tetragonal (P42/nmc) HfO2 with Fe on 12.5% of the cation sites and compensating vacancies on 3.12% of the O sites, stress-free, one quasi-random Hf28Fe4O62 cell by r²SCAN (remark: the same calculation in r2SCAN+rVV10 missed its lab check; the tetragonal cell is distorted, and is tetragonal only on average) => E − E_Pca2_1 -12.5 meV per formula unit
Ge-doped monoclinic ZrO₂ (P21/c) with 3.12% of cation sites doped and uncompensated O vacancies on 1.56% of O sites, stress-free, Zr₃₁GeO₆₃ SQS supercell, one configuration by DFT-LDA (remark: not checked against measurements) => E − E_Pca2_1 -28.6 meV per formula unit
antipolar Pbca phase of ZrO₂ with 6.25% of the cations replaced by Al, another 6.25% by Sc and 3.12% of the O atoms removed for charge compensation, stress-free, Zr₂₈Al₂Sc₂O₆₂ SQS supercell, one configuration by r2SCAN+rVV10 (remark: not checked against measurements; a more distorted form of the stress-free polar phase is lower) => E − E_Pca2_1 -7.7 meV per formula unit
monoclinic (P21/c) HfO2 with In on 12.5% of the cation sites and Nb on 12.5% of the cation sites, stress-free, one quasi-random Hf24In4Nb4O64 cell by r2SCAN+rVV10 (remark: not checked against measurements) => E − E_Pca2_1 -29.9 meV per formula unit